[r²SCAN+rVV10] SrMg2N2 (space group P-3m1, #164): net magnetic moment μ = 0.00 μB/atom
[GGA-PBEsol] PtOsO4 (space group Cmmm, #65): net magnetic moment μ = 0.00 μB/atom
[r²SCAN+rVV10] SrPbSn (space group Cmcm, #63): net magnetic moment μ = 0.00 μB/atom
[r²SCAN] RaCaPb2F8 (space group P4/mmm): net magnetic moment μ = 0.00 μB/atom
[r²SCAN] LiAl3 (space group P6_3/mmc, #194): net magnetic moment μ = 0.00 μB/atom
[r²SCAN] Cs6MgC48 (space group P6/mmm, #191): net magnetic moment μ = 0.00 μB/atom
[r²SCAN+rVV10] GdBiS3 (space group R3c, #161) (remark: the magnetic order is undecided): net magnetic moment μ = 1.40 μB/atom
[r²SCAN] InO (space group I4/mmm, #139): net magnetic moment μ = 0.00 μB/atom
[LDA] Ca2Sc2Pb2O (space group I4/mmm, #139): net magnetic moment μ = 0.00 μB/atom
[r²SCAN+rVV10] AgCuS (space group Cmcm, #63): net magnetic moment μ = 0.00 μB/atom
[r²SCAN+D3] BaPtCl6 (space group R-3m, #166): net magnetic moment μ = 0.00 μB/atom
[HSE06+D3] β-HfNCl: net magnetic moment μ = 0.00 μB/atom
[rev-vdW-DF2] LaOI (space group P4/nmm, #129): net magnetic moment μ = 0.00 μB/atom
[r²SCAN] K2PdC2 (space group P-3m1, #164): net magnetic moment μ = 0.00 μB/atom
[r²SCAN] LaBeC5 (space group Amm2): net magnetic moment μ = 0.00 μB/atom
[r²SCAN] HfRh2Zn (space group Fm-3m, #225): net magnetic moment μ = 0.00 μB/atom
[r²SCAN+rVV10] Ga4P4Se3S13 (space group P1, #1): net magnetic moment μ = 0.00 μB/atom
[r²SCAN+rVV10] GeTe (space group P63mc): net magnetic moment μ = 0.00 μB/atom
[r²SCAN+rVV10] Na2Li4S3 (space group Amm2): net magnetic moment μ = 0.00 μB/atom
[r²SCAN] ScAl(PO4)2 (space group I-4m2, #119): net magnetic moment μ = 0.00 μB/atom
[r²SCAN] Cs2VOF5 (space group Cm): net magnetic moment μ = 0.00 μB/atom
[r²SCAN+rVV10] Ag5SbSe4Br2 (space group Amm2): net magnetic moment μ = 0.00 μB/atom
[r²SCAN] Na2Te4O9 (space group P-1, #2): net magnetic moment μ = 0.00 μB/atom
[r²SCAN] KCdScTe3 (space group Cmmm, #65): net magnetic moment μ = 0.00 μB/atom
[r²SCAN] BaCu4Ga4 (space group I4/m, #87): net magnetic moment μ = 0.00 μB/atom
[r²SCAN+U] LiMn2FeO6 (space group R3, #146): net magnetic moment μ = 0.10 μB/atom
[r²SCAN+rVV10] Nb2Au3Cd2 (space group I4/mmm, #139): net magnetic moment μ = 0.00 μB/atom
[r²SCAN] NiZn (space group Cmmm, #65): net magnetic moment μ = 0.00 μB/atom
[r²SCAN] KPt2Be2 (space group I4/mmm): net magnetic moment μ = 0.00 μB/atom
[r²SCAN+rVV10] Ca3BiCl3 (space group Pm-3m): net magnetic moment μ = 0.00 μB/atom
[r²SCAN+rVV10] ArZrCl3 (space group P6_3/mmc, #194): net magnetic moment μ = 0.02 μB/atom
[r²SCAN+rVV10] InSeBr (space group C2/m): net magnetic moment μ = 0.00 μB/atom